First-principles data

| Formula | Method | Remark | ΔEel for the reaction [eV] | ΔG at 200 °C with each gas at 1 bar [eV] | ΔG at 300 °C with each gas at 1 bar [eV] | ΔG at 400 °C with each gas at 1 bar [eV] |
|---|---|---|---|---|---|---|
| reaction MoO2Br2(g) + 3/2 HCHO(g) → Mo(s) + 3/2 CO2(g) + 2 HBr(g) + 1/2 H2O(g) | rev-vdW-DF2 | this method missed its lab check, putting depositions too far uphill | 0.10 | -0.75 | -0.91 | -1.07 |
| the reaction RuF5(g) + 5/6 (CH3)3CNH2(g) → Ru(s) + 5/6 CH3CCH(g) + 5/6 HCN(g) + 5 HF(g) | r2SCAN+rVV10//rev-vdW-DF2 | this method missed its lab check, putting depositions too far uphill | 0.92 | -2.65 | -3.33 | -4.00 |